Computed values

crystal  symmetry  method  remark  result
ZrNb₃C₄  I4/mmm  hybrid DFT (HSE06)  -  average volume per atom 11.4 Å³ per atom
Hf₂SiGe  Amm2  LAK  doubtful  Fermi-surface average of vF 4.700 10⁵ m/s
Hf₂Nb₂CN₂  Imm2  DFT (r2SCAN)  -  lattice parameter a 4.445 Å; lattice parameter b 4.523 Å; lattice constant c 8.952 Å; mass density 10.76 g/cm³; avg. NN distance rNN 2.188 Å
HfTa3C4  Pm-3m  DFT (LDA)  -  average volume per atom 10.9 Å³ per atom
Cu₂CoIrS₄  Pm  hybrid DFT (HSE06)  doubtful  maximum phonon frequency at Γ (simulation cell) 447.5 1/cm; enthalpy of mixing ΔH_mix from the P21/m end members CuIrS₂ and CuCoS₂ 10.15 meV atom⁻¹
BaCuSn₃  I4mm  BEEF-vdW  -  mean density of states in a window of roughly ±0.2 eV centred on EF 0.307 states/eV per atom
Y₂IrAgC  P4/mmm  hybrid DFT (HSE06)  -  mean density of states in a window of roughly ±0.4 eV centred on EF 0.256 states/eV per atom; maximum phonon frequency at Γ (simulation cell) 980.3 1/cm
MgCu₂SnTe₃Se  Cm  r2SCAN0  -  computed Eg^dir 1.851 eV